First-principles data

compound, symmetry, theory, conduction-band effective mass [mₑ]
Pb5S2Se3, I4/mmm, BEEF-vdW, 0.16
CdThF6, Fm-3m, HISS, 0.66
strontium yttrium oxide (SrY2O4), Cmcm, r²SCAN+rVV10, 0.71
Zn2SO, Pm, DFT-PBEsol, 0.15